Calculations on tetragonal TaPt$_{6}$Ga [P4/mmm] with PET-OMat-S (machine-learned potential) yield a Voigt–Reuss–Hill shear modulus of 79.22 GPa, a Young's modulus (Voigt–Reuss–Hill average) of 212.7 GPa, an elastic constant C$_{11}$ of 314.5 GPa, an elastic constant C$_{12}$ of 180.4 GPa, an elastic constant C$_{13}$ of 183.3 GPa and an elastic constant C$_{33}$ of 299.9 GPa. Calculations on tetragonal RuCoCuAl [P4mm] with LDA (VWN) yield an electronic DOS in a window of about ±0.2 eV centered on the Fermi energy of 1.304 states/eV per atom, a Fermi velocity averaged over the Fermi surface of 2.426 10⁵ m/s, a spin polarisation in the vicinity of the Fermi level of -30.49 % and a highest spin magnetic moment among all atomic sites of 0.876 Bohr magnetons. Calculations on cubic W [Fm$\bar{3}$m] with r2SCAN (remark: doubtful: the cell is unstable against strain in DFT) yield an elastic constant C$_{11}$ of 7.73 GPa, an elastic constant C$_{12}$ of 445.7 GPa and an elastic constant C$_{44}$ of -210.6 GPa. With OFR2, we obtain for Sc2Ti2O7 [Fd-3m] (at 16 GPa) a calculated E$_{g}$^dir of 2.331 eV.